Computed values

Crystal & Symmetry & Theory & Volume [Å³ per atom] \\
\hline
AuBr$_{6}$CuRb$_{2}$ & I4/mmm & r²SCAN+rVV10 & 30 \\
F$_{5}$LaTl$_{2}$ & C2/c & GGA-PBE & 20 \\